DFT results

Q: What does r²SCAN give for rhombohedral AlBAs2 [R3m]?
A: The elastic constant C33 is 237.3 GPa, the elastic constant C44 is 52.94 GPa, the Poisson's ratio (Hill average) is 0.225, the Vickers hardness (empirical estimate) is 9.541 GPa, the longitudinal speed of sound in a polycrystal is 6.455 km/s and the transverse speed of sound in a polycrystal is 3.844 km/s.

Task: estimate the LDA result for rhombohedral InTlBr6 [R-3].
Answer: elastic constant C33 53.49 GPa, elastic constant C44 16.57 GPa, Poisson's ratio (Hill average) 0.344, longitudinal speed of sound in a polycrystal 3.108 km/s, transverse speed of sound in a polycrystal 1.517 km/s and elastic Debye temperature 167.7 K

Task: estimate the GGA-PBEsol result for rhombohedral Ba3SeO6 [R-3].
Answer: elastic constant C33 149.3 GPa, elastic constant C44 40.73 GPa, Poisson's ratio (Hill average) 0.393, longitudinal speed of sound in a polycrystal 4.710 km/s, transverse speed of sound in a polycrystal 1.981 km/s and elastic Debye temperature 267.2 K

Task: estimate the GGA-PBEsol result for rhombohedral VPt2Al4 [R-3m] (remark: not the ground state).
Answer: elastic constant C33 283.0 GPa, elastic constant C44 69.74 GPa, highest zone-centre vibration of the computed cell 365.9 cm⁻¹, largest spin moment on one atom 1.988 μB, Poisson's ratio (Hill average) 0.283 and longitudinal speed of sound in a polycrystal 5.584 km/s